First-principles data

Fd-3m SrPd2(111) on Fm-3m Pt(111)
functional: r2SCAN+rVV10
work of separation: 2.92 J/m2
shortest interatomic distance across the interface: 2.72 angstrom
contact potential: -2.98 eV

P63/mmc Hf(0001)/P-3m1 CaMg2Bi2(0001) interface
functional: r2SCAN+rVV10
remark: this method failed a lab check: work of separation
work of separation: 1.69 J/m2

P63/mmc La(0001) on Cmcm CrB(111)
functional: r2SCAN+rVV10
work of separation: 3.25 J/m2
shortest interatomic distance across the interface: 2.58 angstrom
contact potential: -1.75 eV

Ru(0001) on Mo2C(111) (ζ-Fe2N structure)
functional: r2SCAN+rVV10
remark: this method failed its lab check
work of separation: 4.27 J/m2
work of adhesion (limited to the metal's work of cohesion): 4.27 J/m2
wetting angle θ: 72 deg

Fm-3m LaTe(100)/Pna21 MgSiN2(010) interface
functional: r2SCAN+rVV10
remark: this method failed a lab check: work of separation
work of separation: 1.04 J/m2

Pa-3 PdAs2(111)/P63/mmc BN(0001) interface
functional: r2SCAN+rVV10
remark: this method failed a lab check: work of separation
work of separation: 0.40 J/m2

P6/mmm LaCu2(0001) on I-42d AgAlTe2(101)
functional: r2SCAN+rVV10
remark: this method failed a lab check: work of separation
work of separation: 1.40 J/m2

R-3m Bi(01-12) on I-4 Ni3P(101)
functional: r2SCAN+rVV10
work of separation: 1.81 J/m2
shortest interatomic distance across the interface: 2.65 angstrom
contact potential: -0.97 eV

Ti(0001)–ZrSi(210) interface
functional: r2SCAN+rVV10
remark: this method failed its lab check
work of separation: 3.77 J/m2
work of adhesion (limited to the metal's work of cohesion): 3.77 J/m2
wetting angle θ: 55 deg

Fm-3m BaS(100)/P-4m2 HgCdTe2(001) [zincblende (100)] interface
functional: r2SCAN+rVV10
work of separation: 0.47 J/m2
shortest interatomic distance across the interface: 2.71 angstrom
interface dipole Δ: -1.20 eV

P212121 Ag2SiO3(001)/Pnma Rb2ZnCl4(001) interface
functional: r2SCAN+rVV10
work of separation: 0.70 J/m2
shortest interatomic distance across the interface: 2.02 angstrom
interface dipole Δ: 0.09 eV

P63/mmc Zr(0001) on P21/c La2Si2O7(011)
functional: r2SCAN+rVV10
remark: this method failed a lab check: work of separation
work of separation: 1.41 J/m2